Calculated properties

gaseous Sn(allyl)Cl3 (name: (allyl)trichlorotin) was studied in G0W0@ωB97X-D3(BJ)//ωB97X-D3(BJ), where its binding energy of occupied level 1 (counted from the highest, with levels of like energy grouped) equals 9.9 eV. gaseous HfHF3 (name: trifluorohydridohafnium) was studied in G0W0@ωB97X-D3(BJ)//ωB97X-D3(BJ) (remark: not checked against measurements), where its binding energy of occupied level 1 (counted from the highest, with levels of like energy grouped) equals 12.0 eV, its binding energy of occupied level 2 (counted from the highest, with levels of like energy grouped) equals 15.4 eV, its binding energy of occupied level 3 (counted from the highest, with levels of like energy grouped) equals 15.9 eV, its binding energy of occupied level 4 (counted from the highest, with levels of like energy grouped) equals 16.5 eV and its binding energy of occupied level 5 (counted from the highest, with levels of like energy grouped) equals 36.3 eV. gaseous W(CO)4(PF3) (name: tetracarbonyl(trifluorophosphine)tungsten) was studied in G0W0@ωB97X-D3(BJ)//ωB97X-D3(BJ) (remark: not checked against measurements), where its binding energy of occupied level 1 (counted from the highest, with levels of like energy grouped) equals 8.3 eV, its binding energy of occupied level 2 (counted from the highest, with levels of like energy grouped) equals 8.5 eV, its binding energy of occupied level 3 (counted from the highest, with levels of like energy grouped) equals 12.7 eV, its binding energy of occupied level 4 (counted from the highest, with levels of like energy grouped) equals 14.2 eV, its binding energy of occupied level 5 (counted from the highest, with levels of like energy grouped) equals 14.7 eV and its binding energy of occupied level 6 (counted from the highest, with levels of like energy grouped) equals 15.0 eV. gaseous GeH4 (name: germane) was studied in G0W0@ωB97X-D3(BJ)//ωB97X-D3(BJ), where its binding energy of occupied level 1 (counted from the highest, with levels of like energy grouped) equals 12.6 eV and its binding energy of occupied level 2 (counted from the highest, with levels of like energy grouped) equals 19.0 eV. Within G0W0@ωB97X-D3(BJ)//ωB97X-D3(BJ), gaseous GeH2(OMe)2 (name: dimethoxygermane) is found to have a binding energy of occupied level 1 (counted from the highest, with levels of like energy grouped) of 10.7 eV, a binding energy of occupied level 2 (counted from the highest, with levels of like energy grouped) of 11.2 eV, a binding energy of occupied level 3 (counted from the highest, with levels of like energy grouped) of 12.0 eV, a binding energy of occupied level 4 (counted from the highest, with levels of like energy grouped) of 12.8 eV, a binding energy of occupied level 5 (counted from the highest, with levels of like energy grouped) of 14.3 eV and a binding energy of occupied level 6 (counted from the highest, with levels of like energy grouped) of 15.3 eV. Within G0W0@ωB97X-D3(BJ)//ωB97X-D3(BJ), gaseous Ir(MeCp)(C2H4) (name: (ethylene)(methylcyclopentadienyl)iridium) (remark: not checked against measurements) is found to have a binding energy of occupied level 1 (counted from the highest, with levels of like energy grouped) of 7.0 eV, a binding energy of occupied level 2 (counted from the highest, with levels of like energy grouped) of 7.6 eV, a binding energy of occupied level 3 (counted from the highest, with levels of like energy grouped) of 8.2 eV, a binding energy of occupied level 4 (counted from the highest, with levels of like energy grouped) of 9.6 eV, a binding energy of occupied level 5 (counted from the highest, with levels of like energy grouped) of 10.5 eV and a binding energy of occupied level 6 (counted from the highest, with levels of like energy grouped) of 12.1 eV. Within G0W0@ωB97X-D3(BJ)//ωB97X-D3(BJ), gaseous Fe(CO)4(N2) (name: tetracarbonyl(dinitrogen)iron) (remark: not checked against measurements) is found to have a binding energy of occupied level 1 (counted from the highest, with levels of like energy grouped) of 8.0 eV, a binding energy of occupied level 2 (counted from the highest, with levels of like energy grouped) of 9.4 eV, a binding energy of occupied level 3 (counted from the highest, with levels of like energy grouped) of 14.7 eV, a binding energy of occupied level 4 (counted from the highest, with levels of like energy grouped) of 15.5 eV, a binding energy of occupied level 5 (counted from the highest, with levels of like energy grouped) of 15.8 eV and a binding energy of occupied level 6 (counted from the highest, with levels of like energy grouped) of 16.5 eV. Within G0W0@ωB97X-D3(BJ)//ωB97X-D3(BJ), gaseous Al(SiMe3)Cl (name: chloro(trimethylsilyl)aluminium) (remark: not checked against measurements) is found to have a binding energy of occupied level 1 (counted from the highest, with levels of like energy grouped) of 7.3 eV, a binding energy of occupied level 2 (counted from the highest, with levels of like energy grouped) of 9.6 eV, a binding energy of occupied level 3 (counted from the highest, with levels of like energy grouped) of 10.3 eV, a binding energy of occupied level 4 (counted from the highest, with levels of like energy grouped) of 11.1 eV, a binding energy of occupied level 5 (counted from the highest, with levels of like energy grouped) of 11.6 eV and a binding energy of occupied level 6 (counted from the highest, with levels of like energy grouped) of 13.5 eV. Within G0W0@ωB97X-D3(BJ)//ωB97X-D3(BJ), gaseous MnH(CO)4 (name: tetracarbonylhydridomanganese) (remark: not checked against measurements) is found to have a binding energy of occupied level 1 (counted from the highest, with levels of like energy grouped) of 8.6 eV, a binding energy of occupied level 2 (counted from the highest, with levels of like energy grouped) of 8.9 eV, a binding energy of occupied level 3 (counted from the highest, with levels of like energy grouped) of 10.4 eV, a binding energy of occupied level 4 (counted from the highest, with levels of like energy grouped) of 14.5 eV, a binding energy of occupied level 5 (counted from the highest, with levels of like energy grouped) of 14.8 eV and a binding energy of occupied level 6 (counted from the highest, with levels of like energy grouped) of 15.9 eV. gaseous CrOCl4 (name: tetrachlorooxochromium) was studied in G0W0@ωB97X-D3(BJ)//ωB97X-D3(BJ) (remark: not checked against measurements; spin-contaminated), where its binding energy of occupied level 1 (counted from the highest, with levels of like energy grouped) equals 10.9 eV, its binding energy of occupied level 2 (counted from the highest, with levels of like energy grouped) equals 11.0 eV, its binding energy of occupied level 3 (counted from the highest, with levels of like energy grouped) equals 11.2 eV, its binding energy of occupied level 4 (counted from the highest, with levels of like energy grouped) equals 11.5 eV, its binding energy of occupied level 5 (counted from the highest, with levels of like energy grouped) equals 11.6 eV and its binding energy of occupied level 6 (counted from the highest, with levels of like energy grouped) equals 12.1 eV. gaseous GaCl2(OSiMe3) (name: dichloro(trimethylsiloxo)gallium) was studied in G0W0@ωB97X-D3(BJ)//ωB97X-D3(BJ), where its binding energy of occupied level 1 (counted from the highest, with levels of like energy grouped) equals 10.8 eV. Within G0W0@ωB97X-D3(BJ)//ωB97X-D3(BJ), gaseous RuMe2 (name: dimethylruthenium) (remark: not checked against measurements) is found to have a binding energy of occupied level 1 (counted from the highest, with levels of like energy grouped) of 7.5 eV, a binding energy of occupied level 2 (counted from the highest, with levels of like energy grouped) of 7.8 eV, a binding energy of occupied level 3 (counted from the highest, with levels of like energy grouped) of 8.4 eV, a binding energy of occupied level 4 (counted from the highest, with levels of like energy grouped) of 9.2 eV, a binding energy of occupied level 5 (counted from the highest, with levels of like energy grouped) of 9.8 eV and a binding energy of occupied level 6 (counted from the highest, with levels of like energy grouped) of 10.2 eV. gaseous HfCp(OMe) (name: (cyclopentadienyl)(methoxo)hafnium) was studied in G0W0@ωB97X-D3(BJ)//ωB97X-D3(BJ) (remark: not checked against measurements; spin-contaminated), where its binding energy of occupied level 1 (counted from the highest, with levels of like energy grouped) equals 6.0 eV, its binding energy of occupied level 2 (counted from the highest, with levels of like energy grouped) equals 9.1 eV, its binding energy of occupied level 3 (counted from the highest, with levels of like energy grouped) equals 10.7 eV, its binding energy of occupied level 4 (counted from the highest, with levels of like energy grouped) equals 13.3 eV, its binding energy of occupied level 5 (counted from the highest, with levels of like energy grouped) equals 13.8 eV and its binding energy of occupied level 6 (counted from the highest, with levels of like energy grouped) equals 15.2 eV. gaseous RhBr3 (name: rhodium tribromide) was studied in G0W0@ωB97X-D3(BJ)//ωB97X-D3(BJ) (remark: not checked against measurements; a ground state's spin is unsure), where its binding energy of occupied level 1 (counted from the highest, with levels of like energy grouped) equals 9.7 eV, its binding energy of occupied level 2 (counted from the highest, with levels of like energy grouped) equals 9.9 eV, its binding energy of occupied level 3 (counted from the highest, with levels of like energy grouped) equals 10.4 eV, its binding energy of occupied level 4 (counted from the highest, with levels of like energy grouped) equals 11.0 eV, its binding energy of occupied level 5 (counted from the highest, with levels of like energy grouped) equals 12.5 eV and its binding energy of occupied level 6 (counted from the highest, with levels of like energy grouped) equals 12.9 eV. gaseous Ti(NMe2)4 (name: tetrakis(dimethylamido)titanium (TDMAT)) was studied in G0W0@ωB97X-D3(BJ)//ωB97X-D3(BJ) (remark: not checked against measurements), where its binding energy of occupied level 1 (counted from the highest, with levels of like energy grouped) equals 7.8 eV, its binding energy of occupied level 2 (counted from the highest, with levels of like energy grouped) equals 8.1 eV, its binding energy of occupied level 3 (counted from the highest, with levels of like energy grouped) equals 8.5 eV, its binding energy of occupied level 4 (counted from the highest, with levels of like energy grouped) equals 10.9 eV, its binding energy of occupied level 5 (counted from the highest, with levels of like energy grouped) equals 10.9 eV and its binding energy of occupied level 6 (counted from the highest, with levels of like energy grouped) equals 12.7 eV. gaseous TaCl3(OEt) (name: trichloro(ethoxo)tantalum) was studied in G0W0@ωB97X-D3(BJ)//ωB97X-D3(BJ) (remark: not checked against measurements), where its binding energy of occupied level 1 (counted from the highest, with levels of like energy grouped) equals 7.1 eV, its binding energy of occupied level 2 (counted from the highest, with levels of like energy grouped) equals 11.4 eV, its binding energy of occupied level 3 (counted from the highest, with levels of like energy grouped) equals 11.6 eV, its binding energy of occupied level 4 (counted from the highest, with levels of like energy grouped) equals 12.1 eV, its binding energy of occupied level 5 (counted from the highest, with levels of like energy grouped) equals 12.2 eV and its binding energy of occupied level 6 (counted from the highest, with levels of like energy grouped) equals 12.4 eV.